Computed values

monoclinic Cu₃Pd₃In₂SnSb [Pm]; MACE-MPA-0 (machine-learned potential); shear modulus (VRH average): 21.80 GPa; modulus of elasticity (Hill average): 60.39 GPa; largest normal-mode wavenumber at the simulation cell's Brillouin-zone center: 210.5 1/cm; ν_VRH: 0.385; longitudinal acoustic velocity (polycrystalline average): 3.643 km s⁻¹; vt (polycrystal): 1.575 km s⁻¹
trigonal SnPt₃SSe₇ [P3m1], neutral Pt vacancy (site 1 of 3), 36-atom cell, from the pure elements; r2SCAN+D3(BJ); energy of formation: 3.56 eV